Simulation summary

baddeleyite-type HfO<sub>2</sub>, vacancy–Ti complex (VO–TiHf), charge 0, spin 1, on the O site with 3 Hf at a mean 2.08 Å, about C1 symmetry, nucleus: O with 3 Hf at 2.05 to 2.10 Å, 3.65 Å from the atom with the most spin
functional: r2SCAN on HSE06 geometries
quadrupole coupling eQVzz/h of ¹⁷O: 0.80 MHz
net spin on the atom (in its Voronoi cell): 0.032 electrons

α-quartz SiO<sub>2</sub> (space group P3<sub>2</sub>21, No. 154), Ge–Al complex (GeSi–AlSi), charge 0, spin 1/2, about C1 symmetry, nucleus: O with 1 Ge at 1.80 Å and 1 Al at 1.84 Å, with the most spin
functional: r2SCAN on HSE06 geometries
remark: HSE06, which gave the structure, may spread the hole too far
quadrupole coupling eQVzz/h of ¹⁷O: -8.06 MHz
net spin on the atom (in its Voronoi cell): 0.602 electrons

InGaZnO<sub>4</sub> (space group P2/m, No. 10), Sn–N complex (SnGa–NO), Ga and Zn ordered in rows, charge +1, spin 1/2, on the O site with 2 Ga and 2 Zn at a mean 2.03 Å, about C1 symmetry, nucleus: O with 2 Ga at 1.88 to 2.23 Å and 2 Zn at 1.95 to 1.99 Å, 2.72 Å from the atom with the most spin
functional: r2SCAN on HSE06 geometries
quadrupole coupling eQVzz/h of ¹⁷O: 3.01 MHz
net spin on the atom (in its Voronoi cell): 0.051 electrons

corundum (Al<sub>2</sub>O<sub>3</sub>), Ga atom occupying an Al lattice site (GaAl), charge -1, spin 1/2, about C3 symmetry, nucleus: O with 4 Al at 1.86 to 1.99 Å, 3.2 Å from the atom with the most spin, mean of 3 alike
functional: r2SCAN on HSE06 geometries
remark: this charge is never the stable one
quadrupole coupling eQVzz/h of ¹⁷O: 2.19 MHz
net spin on the atom (in its Voronoi cell): 0.007 electrons

β-Ga<sub>2</sub>O<sub>3</sub>, Fe atom occupying a Ga lattice site (FeGa), charge +1, spin 2, on the Ga site with 6 O at a mean 2.00 Å, about C1 symmetry, nucleus: O with 2 Ga at 1.84 to 1.94 Å and 1 Fe at 1.96 Å, 1.96 Å from the atom with the most spin
functional: r2SCAN on HSE06 geometries
remark: the ground state is unsure
quadrupole coupling eQVzz/h of ¹⁷O: 4.15 MHz
net spin on the atom (in its Voronoi cell): 0.205 electrons

wurtzite ZnO (space group P63mc), Cr on Zn's site, charge +2, spin 1, about C3v symmetry, nucleus: O with 4 Zn at 1.94 to 1.99 Å, 3.79 Å from the atom with the most spin, mean of 6 alike
functional: r2SCAN on HSE06 geometries
quadrupole coupling eQVzz/h of ¹⁷O: 0.30 MHz
net spin on the atom (in its Voronoi cell): 0.001 electrons

HfZrO4 (space group Pc), N on O's site next to a vacancy of O, polar orthorhombic phase, Hf and Zr in alternate (001) planes, charge 0, spin 1/2, on the O site with 1 Hf and 2 Zr at a mean 2.11 Å and the O site with 2 Hf and 2 Zr at a mean 2.19 Å, about C1 symmetry, nucleus: O with 2 Hf at 2.04 to 2.13 Å and 1 Zr at 2.16 Å, 3.19 Å from the atom with the most spin
functional: r2SCAN on HSE06 geometries
quadrupole coupling eQVzz/h of ¹⁷O: 1.28 MHz
net spin on the atom (in its Voronoi cell): 0.048 electrons